DFT results

compound & system & method & remark & electron affinity [eV] \\
\hline
ScAsSe2Te & sheet, on the lattice of ScSbSe2Te & r2SCAN+D3(BJ) & doubtful & 4.6 \\